DFT results

compound & case & method & remark & result \\
\hline
Ca-Hf co-doped wurtzite AlN with 4.17% Ca and 4.17% Hf on the cation sites & zero pressure, one Al$_{44}$Ca$_{2}$Hf$_{2}$N$_{48}$ SQS, single-domain state & DFT (LDA) & the same calculation in r2SCAN+rVV10 missed its lab check & d$_{33}$ 8.7 pm/V; d$_{31}$ -3.5 pm/V; d$_{15}$ -3.5 pm/V; effective d33,f of a film clamped by its substrate, along c 5.97 pm/V \\
polar orthorhombic (Pca21) HfO2 with Ce on 6.25% of the cation sites, with the dopants filling adjacent cation planes in turn, normal to the polar phase's c axis & stress-free, Hf30Ce2O64 cell, single domain, axis 1 the long one and 3 along the polarization as counted from fluorite & DFT-PBEsol & not checked against measurements & d$_{33}$ -2.4 pm/V; d$_{31}$ -2.5 pm/V; d$_{32}$ -1.9 pm/V; d$_{15}$ -2.2 pm/V; d$_{24}$ 7.7 pm/V; effective d33,f of a film clamped by its substrate, along c -3.84 pm/V \\
wurtzite Ga$_{0.75}$Sc$_{0.25}$N with charge-compensating vacancies on 4.17% of cation sites and 4.17% of N sites & zero pressure, one Ga$_{34}$Sc$_{12}$N$_{46}$ SQS, single-domain state & DFT-PBEsol & the same calculation in r2SCAN+rVV10 missed its lab check & d$_{33}$ 6.5 pm/V; d$_{31}$ -4.2 pm/V; d$_{15}$ -8.2 pm/V; effective d33,f of a film clamped by its substrate, along c 3.49 pm/V \\
B-Y co-doped wurtzite AlN with 12.5% B and 12.5% Y on the cation sites & zero pressure, one Al$_{36}$B$_{6}$Y$_{6}$N$_{48}$ SQS, single-domain state & DFT (LDA) & the same calculation in r2SCAN+rVV10 missed its lab check & d$_{33}$ 12.0 pm/V; d$_{31}$ -5.0 pm/V; d$_{15}$ -4.7 pm/V; effective d33,f of a film clamped by its substrate, along c 7.29 pm/V \\
polar orthorhombic (Pca21) HfO2 with Al on 12.5% of the cation sites and compensating vacancies on 3.12% of the O sites, with the dopants filling adjacent cation planes in turn, normal to the polar phase's b axis & stress-free, Hf28Al4O62 cell, single domain, axis 1 the long one and 3 along the polarization as counted from fluorite & DFT (r2SCAN) & not checked against measurements & d$_{33}$ -2.5 pm/V; d$_{31}$ -3.6 pm/V; d$_{32}$ -1.3 pm/V; d$_{15}$ -6.5 pm/V; d$_{24}$ 4.8 pm/V; effective d33,f of a film clamped by its substrate, along c -3.97 pm/V \\
Hf$_{0.5}$Zr$_{0.5}$O$_{2}$ (polar orthorhombic, Pca2_1) co-doped with La on 3.12% and Ga on 3.12% of cation sites, with charge-compensating vacancies on 1.56% of the O sublattice & fully relaxed (zero stress), one Hf$_{15}$Zr$_{15}$LaGaO$_{63}$ SQS realization, single ferroelectric domain, Voigt axes 1 ∥ long lattice vector and 3 ∥ P counted from fluorite & DFT (r2SCAN) & not checked against measurements & d$_{33}$ -2.3 pm/V; d$_{31}$ -3.0 pm/V; d$_{32}$ -3.0 pm/V; d$_{15}$ -2.8 pm/V; d$_{24}$ 6.2 pm/V; effective d33,f of a film clamped by its substrate, along c -4.09 pm/V \\
Li-Hf co-doped wurtzite GaN with 4.17% Li and 8.33% Hf on the cation sites & zero pressure, one Ga$_{42}$Hf$_{4}$Li$_{2}$N$_{48}$ SQS, single-domain state & DFT (r2SCAN) & the same calculation in r2SCAN+rVV10 missed its lab check & d$_{33}$ 4.0 pm/V; d$_{31}$ -1.8 pm/V; d$_{15}$ -3.1 pm/V; effective d33,f of a film clamped by its substrate, along c 2.84 pm/V \\
w-Al$_{0.75}$Sc$_{0.25}$N with Be at 6.25% of the metal sites and charge-balancing vacancies at 2.08% of the N sites & zero pressure, one Al$_{33}$Sc$_{12}$Be$_{3}$N$_{47}$ SQS, single-domain state & DFT (r2SCAN) & the same calculation in r2SCAN+rVV10 missed its lab check & d$_{33}$ 13.0 pm/V; d$_{31}$ -4.9 pm/V; d$_{15}$ -2.4 pm/V; effective d33,f of a film clamped by its substrate, along c 8.29 pm/V \\
ZrO$_{2}$ (polar orthorhombic, Pca2_1) co-doped with La on 12.5% and Si on 6.25% of cation sites, with charge-compensating vacancies on 3.12% of the O sublattice & fully relaxed (zero stress), one Zr$_{26}$La$_{4}$Si$_{2}$O$_{62}$ SQS realization, single ferroelectric domain, Voigt axes 1 ∥ long lattice vector and 3 ∥ P counted from fluorite & DFT-PBEsol & not checked against measurements; the polar phase is strongly distorted; functionals disagree widely & d$_{33}$ -7.5 pm/V; effective d33,f of a film clamped by its substrate, along c -8.71 pm/V \\
Ca-Ta co-doped wurtzite AlN with 8.33% Ca and 4.17% Ta on the cation sites & zero pressure, one Al$_{42}$Ca$_{4}$Ta$_{2}$N$_{48}$ SQS, single-domain state & hybrid DFT (HSE06) & the same calculation in r2SCAN+rVV10 missed its lab check & d$_{33}$ 8.2 pm/V; d$_{31}$ -3.2 pm/V; d$_{15}$ -3.1 pm/V; effective d33,f of a film clamped by its substrate, along c 5.67 pm/V \\
Mg-Ti co-doped wurtzite AlN with 16.7% Mg and 16.7% Ti on the cation sites & zero pressure, one Al$_{32}$Mg$_{8}$Ti$_{8}$N$_{48}$ SQS, single-domain state & DFT (r2SCAN) & the same calculation in r2SCAN+rVV10 missed its lab check & d$_{33}$ 10.4 pm/V; d$_{31}$ -3.8 pm/V; d$_{15}$ -2.1 pm/V; effective d33,f of a film clamped by its substrate, along c 6.98 pm/V \\
polar orthorhombic (Pca21) ZrO$_{2}$ with Lu on 3.12% of the cation sites and Ta on 3.12% of the cation sites & fully relaxed (zero stress), one Zr$_{30}$LuTaO$_{64}$ SQS realization, single ferroelectric domain, Voigt axes 1 ∥ long lattice vector and 3 ∥ P counted from fluorite & r2SCAN+rVV10 & not checked against measurements & d$_{33}$ -2.6 pm/V; d$_{31}$ -2.8 pm/V; d$_{32}$ -3.0 pm/V; d$_{15}$ -2.9 pm/V; d$_{24}$ 8.4 pm/V; effective d33,f of a film clamped by its substrate, along c -4.45 pm/V \\